Relaxed structures from a DFT study of the aqueous cleavage of the Si-Ge bond of Si(GeH3)(OH)F-GeH3 (a cluster model of SiGe) by water; 3 further explicit waters

They can include metastable forms and fragments. Learned potentials proposed many of the starting structures.

The reactants' complex (1 F, 2 Ge, 15 H, 5 O and 1 Si atoms, singlet), relaxed in B3LYP-D4 in a continuum of water:
24
pbc="F F F"
O -1.596 -0.311 -0.248
Si -0.837 -1.338 0.787
F -1.829 -2.631 0.992
Ge 1.207 -2.21 -0.115
Ge -0.643 -0.257 2.915
O 1.357 1.975 0.136
O 1.505 0.928 -2.387
O -0.868 -0.313 -2.755
O -1.355 2.387 0.349
H -1.576 1.448 0.156
H 1.689 -3.389 0.754
H 2.299 -1.124 -0.109
H 1.012 -2.712 -1.56
H -1.92 0.541 3.248
H -0.399 -1.296 4.027
H 0.553 0.715 2.885
H 1.473 1.312 -1.473
H 0.398 2.171 0.282
H 1.638 1.686 -2.975
H -0.678 -1.213 -3.063
H -1.362 -0.347 -1.231
H 0.02 0.131 -2.683
H 1.578 1.315 0.811
H -1.665 2.534 1.256

The products' complex (1 F, 2 Ge, 15 H, 5 O and 1 Si atoms, singlet), relaxed in B3LYP-D4 in a continuum of water:
24
pbc="F F F"
O -0.083 -0.919 2.234
Si 0.877 0.136 1.467
F 1.474 1.165 2.588
Ge 2.764 -0.939 0.494
Ge -0.485 -1.206 -2.281
O -0.007 1.046 0.434
O 1.122 2.361 -1.565
O -2.718 -0.678 2.307
O -2.737 0.93 0.106
H -0.698 -1.852 -0.903
H 2.341 -2.219 -0.248
H 3.456 0.007 -0.505
H 3.779 -1.318 1.591
H -1.555 -0.126 -2.516
H 0.913 -0.57 -2.344
H -0.602 -2.284 -3.375
H 0.445 1.566 -0.292
H -1.755 1.007 0.155
H 1.417 1.677 -2.189
H 1.931 2.84 -1.323
H -3.036 -0.165 3.066
H -1.079 -0.806 2.295
H -2.901 0.443 -0.716
H -2.863 -0.095 1.518

An intermediate (1 F, 2 Ge, 15 H, 5 O and 1 Si atoms, singlet), relaxed in B3LYP-D4 in a continuum of water:
24
pbc="F F F"
O 1.259 0.694 -0.909
Si -0.161 -0.217 -1.272
F -0.816 1.228 -2.1
Ge -0.245 -1.348 -3.397
Ge -2.028 -0.048 0.233
O 0.468 -1.627 -0.385
O 0.038 2.637 2.398
O 1.819 0.94 1.59
O 1.094 -1.419 2.178
H 1.248 1.573 -1.321
H 0.254 -0.47 -4.574
H -1.697 -1.748 -3.768
H 0.579 -2.662 -3.451
H -2.011 -1.006 1.452
H -3.377 -0.296 -0.489
H -2.156 1.386 0.82
H 1.136 1.609 1.947
H 1.228 -2.062 -0.803
H -0.81 2.348 2.019
H -0.103 2.639 3.359
H 1.653 0.878 0.578
H 1.546 0.004 1.949
H 0.796 -1.589 1.233
H 0.285 -1.444 2.713

An intermediate (1 F, 2 Ge, 15 H, 5 O and 1 Si atoms, singlet), relaxed in B3LYP-D4 in a continuum of water:
24
pbc="F F F"
O 0.521 0.844 -1.467
Si 1.54 1.192 -0.225
F 2.26 2.603 -0.575
Ge 3.143 -0.556 -0.064
Ge -2.891 1.377 -0.474
O -0.183 -1.851 -1.591
O -1.721 -1.423 0.429
O 0.75 1.517 1.164
O -0.08 -0.772 2.402
H -0.36 1.283 -1.494
H 2.49 -1.757 0.645
H 3.621 -0.991 -1.46
H 4.352 -0.084 0.764
H -3.042 2.638 0.478
H -4.173 1.655 -1.368
H -1.854 2.077 -1.481
H -0.67 -2.1 -2.392
H -0.479 -0.74 3.287
H -1.109 -1.221 1.203
H -2.191 -0.494 0.169
H 0.407 0.749 1.683
H 0.684 -1.368 2.481
H 0.11 -0.923 -1.737
H -1.125 -1.656 -0.376
